Simulation summary

1. Nd2MgIrO6 (P21/c): r²SCAN sizes of spin moments without 4f moments (with spin-orbit coupling, Ir) 0.27 μB
2. Ba2DyWO6 (C2/m): r2SCAN+U sizes of spin moments without 4f moments (with spin-orbit coupling, W) 0.38 μB
3. Na2Sm2PaS6 (C2/m): r2SCAN+rVV10 sizes of spin moments without 4f moments (with spin-orbit coupling, Pa) 0.86 μB, net spin moment without 4f moments (with spin-orbit coupling) 0.95 μB per formula unit
4. TbMn6Sn6 (#191): r²SCAN sizes of spin moments without 4f moments (with spin-orbit coupling, Tb) 0.23 μB, sizes of spin moments without 4f moments (with spin-orbit coupling, Mn) 3.73 μB, net spin moment without 4f moments (with spin-orbit coupling) 20.64 μB per formula unit
5. anti-Th3P4-type Pr4Bi3: r2SCAN+rVV10 sizes of spin moments without 4f moments (with spin-orbit coupling, Pr) 0.26 μB, net spin moment without 4f moments (with spin-orbit coupling) 2.30 μB per formula unit
6. Ba2ErPuO6 (#12): r²SCAN sizes of spin moments without 4f moments (with spin-orbit coupling, Pu) 2.65 μB
7. Ba2SmReO6 (#225): r²SCAN sizes of spin moments without 4f moments (with spin-orbit coupling, Re) 0.84 μB
8. Rb2Nd2PaSe6 (#12): r2SCAN+rVV10 sizes of spin moments without 4f moments (with spin-orbit coupling, Pa) 0.95 μB, net spin moment without 4f moments (with spin-orbit coupling) 0.94 μB per formula unit
9. K2ErPuTe4 (#10): r2SCAN+rVV10 sizes of spin moments without 4f moments (with spin-orbit coupling, Pu) 4.79 μB
10. PmPuBr5 (#11): r2SCAN+rVV10 sizes of spin moments without 4f moments (with spin-orbit coupling, Pu) 5.08 μB, net spin moment without 4f moments (with spin-orbit coupling) 5.84 μB per formula unit
11. Tb6CoTe2 (Pmc21): r2SCAN+rVV10 sizes of spin moments without 4f moments (with spin-orbit coupling, Co) 0.51 μB
12. Ba2NdIrO6 (#225): r²SCAN sizes of spin moments without 4f moments (with spin-orbit coupling, Ir) 0.77 μB, net spin moment without 4f moments (with spin-orbit coupling) 1.78 μB per formula unit